Simulation summary

Crystal & Space group & Method & Remark & Enthalpy of formation [eV/atom] \\
\hline
ReMnCa3S7 & I4mm & revPBE & doubtful: it includes the strain energy of another functional's geometry & -1.0 \\
HgCrO2 & Pnma & PBE+U & - & -1.4 \\